DFT results

When the elementary step COH* + * → CO* + H* on Ru(10-11) is calculated with rev-vdW-DF2 (remark: this method missed its lab check), the forward barrier Ea,fwd, referenced to the adsorbed reactant is 0.97 eV.

When the dissociation of adsorbed Si3H8 into adsorbed SiH3SiH2 and SiH3 on Si-terminated hexagonal MoSi2(10-11) is calculated with rev-vdW-DF2 (remark: this method missed its lab check; a lower path, on which other bonds change too, may exist; further bonds break past the saddle), the forward barrier Ea,fwd, referenced to the adsorbed reactant is 1.07 eV and the Ea,app (from the gas-phase reactant) is 0.55 eV.

We ran rev-vdW-DF2 on the splitting of SiF3N(CH3)2* into N(CH3)2* and SiF3* on the C54-TiSi2(111) surface with silicon as the outermost layer (remark: this method missed its lab check; the barrier may be too low, as DFT didn't follow the whole path; DFT didn't follow the whole path) and found that its forward barrier Ea,fwd, referenced to the adsorbed reactant is 0.62 eV and its Ea,app (from the gas-phase reactant) is 0.10 eV.

When the elementary step CH3CH2C(O)CHCHCHCH* + * → CH3CH2C(O)CHCHCCH* + H* on Mo(110) is calculated with RPBE//rev-vdW-DF2, the forward barrier Ea,fwd, referenced to the adsorbed reactant is 0.41 eV.

We ran RPBE//rev-vdW-DF2 on the reaction Ir(CH2CHCH2)(CH2CHCH)* → Ir(CH2CHCH2)* + CH2CHCH* on Ir(211) and found that its forward barrier Ea,fwd, referenced to the adsorbed reactant is 0.41 eV.

When the reaction BH2Cl* → BH2* + Cl* on Rh(111) is calculated with RPBE//rev-vdW-DF2, the forward barrier Ea,fwd, referenced to the adsorbed reactant is 0.51 eV and the Ea,app (from the gas-phase reactant) is -0.94 eV.

When the decomposition of chemisorbed or physisorbed CH4 to surface-bound CH3 and H on Al/Ni-terminated NiAl(110) is calculated with r2SCAN+rVV10//rev-vdW-DF2 (remark: the same calculation in rev-vdW-DF2 missed its lab check), the forward barrier Ea,fwd, referenced to the adsorbed reactant is 1.30 eV and the Ea,app (from the gas-phase reactant) is 1.18 eV.

We ran rev-vdW-DF2 on the decomposition of chemisorbed or physisorbed AlI3 to surface-bound AlI2 and I on Al/Ir-terminated IrAl(110) (remark: this method missed its lab check; it probably has a faster way to split) and found that its forward barrier Ea,fwd, referenced to the adsorbed reactant is 0.03 eV and its Ea,app (from the gas-phase reactant) is -3.23 eV.